Calculated properties

AgV4Te8 (F-43m); r2SCAN+rVV10; mean Bader charge (Ag) 0.06 e; mean Bader charge (V) 1.14 e; mean Bader charge (Te) -0.58 e